Computed values

We ran r2SCAN shifted to the HSE06 gap on CrLi$_{8}$S$_{6}$ in P6$_{3}$cm and found that its refractive index in the long-wavelength limit is 2.11, its high-frequency dielectric constant is 4.44, its RI at 589 nm is 2.32, its optical birefringence (λ → ∞) is 0.054, its birefringence at 589 nm is 0.119 and its direct absorption onset at α = 1 μm⁻¹ is 2.33 eV.
We ran r2SCAN+U+rVV10 shifted to the HSE06 gap on CoHoTlCl$_{6}$ in P312 and found that its refractive index in the long-wavelength limit is 1.80, its high-frequency dielectric constant is 3.24, its RI at 589 nm is 1.84, its optical birefringence (λ → ∞) is 0.004, its birefringence at 589 nm is 0.005 and its V$_{d}$ is 31.
When Ba3SeS2 in Immm is calculated with r2SCAN+rVV10 shifted to the HSE06 gap, the refractive index in the long-wavelength limit is 2.13, the high-frequency dielectric constant is 4.54, the RI at 589 nm is 2.24, the optical birefringence (λ → ∞) is 0.002, the birefringence at 589 nm is 0.002 and the V$_{d}$ is 13.
When PrCsP$_{4}$O$_{12}$ in P2$_{1}$ is calculated with r2SCAN shifted to the HSE06 gap, the refractive index in the long-wavelength limit is 1.56, the high-frequency dielectric constant is 2.44, the RI at 589 nm is 1.57, the optical birefringence (λ → ∞) is 0.009, the birefringence at 589 nm is 0.009 and the V$_{d}$ is 75.
When farringtonite Mg$_{3}$P$_{2}$O$_{8}$ is calculated with r2SCAN shifted to the HSE06 gap, the refractive index in the long-wavelength limit is 1.54, the high-frequency dielectric constant is 2.37, the RI at 589 nm is 1.55, the optical birefringence (λ → ∞) is 0.013, the birefringence at 589 nm is 0.013 and the V$_{d}$ is 86. In the lab, it shows a refractive index of 1.54 (farringtonite, at 589 nm, least principal value, natural mineral).
We ran r2SCAN+rVV10 shifted to the HSE06 gap on MgK$_{4}$Br$_{6}$ in R-3c and found that its refractive index in the long-wavelength limit is 1.69, its high-frequency dielectric constant is 2.85, its RI at 589 nm is 1.71, its optical birefringence (λ → ∞) is 0.004, its birefringence at 589 nm is 0.004 and its V$_{d}$ is 37.
We ran r2SCAN+rVV10 shifted to the HSE06 gap on Ba$_{4}$SbTe$_{2}$I in P2/m and found that its refractive index in the long-wavelength limit is 2.52, its high-frequency dielectric constant is 6.36, its RI at 589 nm is 2.72, its optical birefringence (λ → ∞) is 0.062, its birefringence at 589 nm is 0.187 and its direct absorption onset at α = 1 μm⁻¹ is 1.08 eV.
When MgS in Pm-3n is calculated with r2SCAN+rVV10 shifted to the HSE06 gap, the refractive index in the long-wavelength limit is 1.81, the high-frequency dielectric constant is 3.28, the RI at 589 nm is 1.86, the V$_{d}$ is 26, the direct absorption onset at α = 1 μm⁻¹ is 4.17 eV and the calculated absorption edge offset above E$_{g}$ is 0.09 eV. In experiments on MgS (Fm-3m), the refractive index is 2.268 (at 589 nm, 298 K). In experiments on MgS (rock-salt, Fm-3m), the electronic permittivity is 5.11.
When Tl$_{3}$AsSe$_{3}$ in R3m is calculated with r2SCAN+rVV10 shifted to the HSE06 gap, the refractive index in the long-wavelength limit is 3.25, the high-frequency dielectric constant is 10.6, the RI at 589 nm is 3.92, the optical birefringence (λ → ∞) is 0.195, the birefringence at 589 nm is 0.027 and the direct absorption onset at α = 1 μm⁻¹ is 1.30 eV. When it is measured, the refractive index is 3.15 (single crystal, at 3390 nm, light polarised perpendicular to [100]).
When VNa$_{3}$K$_{3}$Br$_{8}$ in R-3m is calculated with r2SCAN+U+rVV10 shifted to the HSE06 gap, the refractive index in the long-wavelength limit is 1.66, the high-frequency dielectric constant is 2.75, the RI at 589 nm is 1.68, the optical birefringence (λ → ∞) is 0.004, the birefringence at 589 nm is 0.004 and the V$_{d}$ is 39.
We ran r2SCAN shifted to the HSE06 gap on YCsTe$_{3}$O$_{8}$ in R-3 and found that its refractive index in the long-wavelength limit is 1.98, its high-frequency dielectric constant is 3.93, its RI at 589 nm is 2.04, its optical birefringence (λ → ∞) is 0.018, its birefringence at 589 nm is 0.015 and its V$_{d}$ is 26.
When CrH$_{2}$Cl$_{6}$ in C2/c is calculated with r2SCAN+U+rVV10 shifted to the HSE06 gap, the refractive index in the long-wavelength limit is 2.14, the high-frequency dielectric constant is 4.57, the RI at 589 nm is 1.73, the optical birefringence (λ → ∞) is 0.297, the birefringence at 589 nm is 1.371 and the direct absorption onset at α = 1 μm⁻¹ is 1.20 eV.